DFT results

formula & symmetry & system & theory & result \\
\hline
Sn$_6$B$_3$O$_9$BrCl$_2$ & R3 & - & PBEsol & hole conductivity effective mass (directional harmonic mean) 0.993 m₀; mixing energy relative to Sn$_2$BO$_3$Br and Sn$_2$BO$_3$Cl in the P321 structure 1.662 meV per atom \\
CdZn$_4$S$_2$Te$_3$ (11$\bar{2}$0) & R3m & 4.2 Å slab & PBEsol & ionization potential 5.63 eV \\
Rb$_2$OsF$_2$Cl$_4$ & C2/m & neutral interstitial Rb ($\mathrm{Rb_{i}}$), supercell size: 36 atoms & PBEsol & cell spin magnetic moment 7 Bohr magnetons; largest on-site spin moment 0.963 Bohr magnetons \\
Ga$_3$NPAs (010) & Imm2 & 7.4 Å slab & HSEsol & electron affinity (EA) 4.35 eV \\
Ge3Si5 & P2/m & Sb substituting for Si (site 3 of 5), 1 in 20 & HSE06 & computed largest gap near E$_F$ 0.627 eV; computed energy gap between occupied and unoccupied states 0.000 eV \\
Sr2Mg5Si3 & Cmm2 & Ba substituting for Sr (12-fold site), 1 in 6 & r2SCAN+SOC & electronic density of states near the Fermi level (within about 0.4 eV) 0.250 states/eV per atom \\
UAs & Pm$\bar{3}$m & Pb substitutional on As (PbAs), 1 out of 16 & LDA & energy of substitution 2.47 eV \\
Sc$_2$S$_3$ & R$\bar{3}$ & neutral Sc vacancy (VSc) (site 1 of 3), supercell size: 30 atoms & r2SCAN & average nearest-neighbor outward relaxation at the defect site 0.050 Å; maximum displacement of a host atom from its unrelaxed position 0.278 Å \\